[r2SCAN] hexagonal MgNi2 (P63/mmc): formation energy from the elements = -0.16 eV atom⁻¹; vs expt.: MgNi2 (MgNi2 type (C36), P63/mmc): formation enthalpy = -55.3 kJ/mol (298 K)
[PBE] rhombohedral Cl6CrMo (R3): formation energy from the elements = -1.04 eV atom⁻¹
[r2SCAN+U] orthorhombic BaNiO5Pr2 (Immm): formation energy from the elements = -2.96 eV atom⁻¹
[r2SCAN] orthorhombic Be2H6Mg (Ibam): formation energy from the elements = -0.13 eV atom⁻¹
[HSE06] rhombohedral BaO6PbRaTe (R3): formation energy from the elements = -1.88 eV atom⁻¹
[r2SCAN] Na5AuBi2 (C2/m): formation energy from the elements = -0.47 eV atom⁻¹
[r2SCAN] hexagonal B2Co3PTa3 (P-6): formation energy from the elements = -0.62 eV atom⁻¹
[optB86b-vdW] NaLiEr2Te4 (R-3m): formation energy from the elements = -1.31 eV atom⁻¹
[r2SCANh] triclinic Ca6O30Si7Sn5 (P-1): formation energy from the elements = -2.82 eV atom⁻¹
[r2SCAN] hexagonal BaLiP (P-6m2): formation energy from the elements = -1.07 eV atom⁻¹
[r2SCAN+U] tetragonal Fe2MoO4 (P4122): formation energy from the elements = -1.71 eV atom⁻¹
[r2SCAN] rhombohedral C3RuV4 (R-3m): formation energy from the elements = -0.50 eV atom⁻¹